Calculated properties

When the point defect V_O in bixbyite In₂O₃ (charge +1, spin 1/2, about C1 symmetry, nucleus: In with 6 O at 2.13 to 2.22 Å, 6.74 Å from the atom with the most spin) is calculated with r²SCAN on HSE06 geometries (remark: probably depends on the cell's size; the isotropic part lacks core polarization), the Fermi contact hyperfine parameter a of ¹¹⁵In is 174 MHz and the b(¹¹⁵In) (A∥ = a + 2b) is 1.50 MHz.
We ran DD-PBE0 on HSE06 geometries on Hf on In's site next to interstitial O in InGaZnO4 in P2/m (Ga and Zn ordered in rows, charge 0, spin 1/2, on the In site with 6 O at a mean 2.19 Å, about Cs symmetry, nucleus: In with 6 O at 2.08 to 2.31 Å, 2.08 Å from the atom with the most spin, mean of 2 alike) (remark: this charge is never the stable one; the isotropic part lacks core polarization) and found that its Fermi contact hyperfine parameter a of ¹¹⁵In is -92.3 MHz and its b(¹¹⁵In) (A∥ = a + 2b) is -1.28 MHz.